[a mean-field microkinetic model on r²SCAN+rVV10//rev-vdW-DF2 (worse than guessing on published processes)] three-step thermal ALD of W on the W(110) surface with sequential WCl₆, CH₃CH₂I and H₂ exposures, doses: 10 Pa for 2 s then 100 Pa for 10 s then 100 Pa for 10 s, with 5 s purges (remark: this model missed its lab check; no growth of W; that may be false, as this functional puts deposition too far uphill): net number of W atoms deposited per unit area per cycle at 200 °C = 0.00 atoms/nm²